| Crystal | Case | Functional | Remark | Result |
|---|---|---|---|---|
| an interstitial H2 molecule in amorphous In-Ga oxide (In:Ga = 1:2) | mean over sites beside voids | HSE06 (relaxed in HSE06) + transition-state theory with r2SCAN prefactors | a learned potential made the glass; not checked against measurements | log10 of the lowest-barrier hop rate per second for H2 migration, charge 0, at 100 °C -0.2; log10 of the lowest-barrier hop rate per second for H2 migration, charge 0, at 250 °C 3.3; log10 of the lowest-barrier hop rate per second for H2 migration, charge 0, at 400 °C 5.3 |
| two H sitting in one O vacancy of amorphous Ga2O3 | mean across sites | HSE06 + transition-state theory with r2SCAN prefactors | a learned potential made the glass; not checked against measurements | log10 hop frequency per second over the lowest barrier taking two H bonded to metals to one H bonded to a metal plus a hydroxyl, charge 0, 100 °C -3.5; log10 hop frequency per second over the lowest barrier taking two H bonded to metals to one H bonded to a metal plus a hydroxyl, charge 0, 250 °C 1.3; log10 hop frequency per second over the lowest barrier taking two H bonded to metals to one H bonded to a metal plus a hydroxyl, charge 0, 400 °C 4.0 |
| interstitial H in amorphous In-Ge oxide (In:Ge = 5:1) | mean over sites | r2SCAN + transition-state theory | a learned potential made the glass; not checked against measurements; only 5 of 18 sites gave a value; in r2SCAN it would probably ionise first at some sites | log10 of the rate in Hz at 100 °C for the lowest-barrier hop that takes H off a metal and into a hydroxyl, charge -1 5.4; log10 of the rate in Hz at 250 °C for the lowest-barrier hop that takes H off a metal and into a hydroxyl, charge -1 7.5; log10 of the rate in Hz at 400 °C for the lowest-barrier hop that takes H off a metal and into a hydroxyl, charge -1 8.6 |
| single N2 molecule in an interstitial position in amorphous 1:1 In-Ga oxide | mean over sites next to voids | HSE06 (relaxed in HSE06) + transition-state theory with r2SCAN prefactors | a learned potential made the glass; not checked against measurements; a lower hop is often missed; one hop doesn't show how mobile it is | log10 of the lowest-barrier hop rate per second for N2 migration, charge 0, at 100 °C -15.6; log10 of the lowest-barrier hop rate per second for N2 migration, charge 0, at 250 °C -7.5; log10 of the lowest-barrier hop rate per second for N2 migration, charge 0, at 400 °C -3.1 |
| H_O in a-InLaO (In:La = 5:1) | mean across sites | r2SCAN + transition-state theory | a learned potential made the glass; not checked against measurements; in r2SCAN it would probably ionise first at some sites | log10 of the rate in Hz at 100 °C for the lowest-barrier hop that takes H off a metal and into a hydroxyl, charge +1 -2.5; log10 of the rate in Hz at 250 °C for the lowest-barrier hop that takes H off a metal and into a hydroxyl, charge +1 1.9; log10 of the rate in Hz at 400 °C for the lowest-barrier hop that takes H off a metal and into a hydroxyl, charge +1 4.4 |
| one H substituting for O in amorphous In-Ga-Sn oxide (In:Ga:Sn = 4:1:1) | mean across sites | DD-PBE0 + transition-state theory with r2SCAN prefactors | a learned potential made the glass; not checked against measurements; in r2SCAN it would probably ionise first at some sites | log10 of the rate in Hz at 100 °C for the lowest-barrier hop that takes H off a metal and into a hydroxyl, charge +1 -0.1; log10 of the rate in Hz at 250 °C for the lowest-barrier hop that takes H off a metal and into a hydroxyl, charge +1 3.6; log10 of the rate in Hz at 400 °C for the lowest-barrier hop that takes H off a metal and into a hydroxyl, charge +1 5.8 |
| molecular O2 trapped interstitially in an amorphous In/Ga/Zn oxide, In:Ga:Zn = 3:2:1 | mean over sites next to voids | HISS + transition-state theory with r2SCAN prefactors | a learned potential made the glass; not checked against measurements; it may sooner change its charge at most sites; a lower hop is often missed; one hop doesn't show how mobile it is | log10 of the lowest-barrier hop rate per second for O2 migration, charge 0, at 100 °C -14.8; log10 of the lowest-barrier hop rate per second for O2 migration, charge 0, at 250 °C -7.1; log10 of the lowest-barrier hop rate per second for O2 migration, charge 0, at 400 °C -2.8 |
| O interstitial in amorphous In-Ga-Zn-O (In:Ga:Zn = 2:1:3) | mean across sites | HSE06 (relaxed in HSE06) + transition-state theory with r2SCAN prefactors | a learned potential made the glass; not checked against measurements; it may sooner change its charge at some sites; a lower hop is often missed | log₁₀(k/s⁻¹) for the lowest-barrier hop of the excess oxide ion, q = -2, 100 °C -0.2; log₁₀(k/s⁻¹) for the lowest-barrier hop of the excess oxide ion, q = -2, 250 °C 3.5; log₁₀(k/s⁻¹) for the lowest-barrier hop of the excess oxide ion, q = -2, 400 °C 5.6 |
| single H2 molecule in an interstitial position in amorphous 5:1 Ga-Zn oxide | mean over sites next to voids | r2SCAN + transition-state theory | a learned potential made the glass; not checked against measurements | log10 of the lowest-barrier hop rate per second, H2 → H on metal + hydroxyl, charge 0, 100 °C 0.5 |
| one Cl atom replacing one O atom in amorphous In-Ga-Zn oxide (In:Ga:Zn atomic ratio 4:2:3) | mean across sites | HSE06 (relaxed in HSE06) + transition-state theory with r2SCAN prefactors | a learned potential made the glass; not checked against measurements; a lower hop is often missed; one hop doesn't show how mobile it is | log10 Γ for the lowest-barrier hop of Cl to another site, Γ in s⁻¹, q = +1, 100 °C -8.5; log10 Γ for the lowest-barrier hop of Cl to another site, Γ in s⁻¹, q = +1, 250 °C -2.5; log10 Γ for the lowest-barrier hop of Cl to another site, Γ in s⁻¹, q = +1, 400 °C 0.8 |
| low-density a-InGaZnO4 (5.53 g/cm³) with interstitial H | mean across sites | HISS + transition-state theory with r2SCAN prefactors | a learned potential made the glass; not checked against measurements; in r2SCAN it would probably ionise first at some sites | log10 k_hop(100 °C) in s⁻¹, minimum-Ea H migration between metal cations, defect charge -1 0.5; log10 k_hop(250 °C) in s⁻¹, minimum-Ea H migration between metal cations, defect charge -1 4.1; log10 k_hop(400 °C) in s⁻¹, minimum-Ea H migration between metal cations, defect charge -1 6.0 |
| interstitial H in non-crystalline In-Si oxide of metal ratio In:Si = 5:1 | mean across sites | DD-PBE0 + transition-state theory with r2SCAN prefactors | a learned potential made the glass; not checked against measurements; only 6 of 18 sites gave a value; in r2SCAN it would probably ionise first at some sites; a larger cell would probably lower r2SCAN's barrier at some sites | log10 of the rate in Hz at 100 °C for the lowest-barrier hop that takes H off a metal and into a hydroxyl, charge -1 1.2; log10 of the rate in Hz at 250 °C for the lowest-barrier hop that takes H off a metal and into a hydroxyl, charge -1 4.7; log10 of the rate in Hz at 400 °C for the lowest-barrier hop that takes H off a metal and into a hydroxyl, charge -1 6.7 |